Calculated properties

Formula & Space group & Case & Method & Strain energy [meV/atom] & avg. in-plane stress (+ = tension) [GPa] \\
\hline
tetragonal ordered Ta2Mo0.5W0.5Co & P4/mmm, tetragonal & +0.75% biaxial strain in the (110) plane & EAM (force field) & 0.662 & 0.893 \\